Compound  Space group  Case  Theory  Mean atomic volume [Å³/atom]
W4Mo2Ir3Ag3  Pm  -2% biaxial strain in the (001) plane  PET-OMAD-S (machine-learned potential)  14.9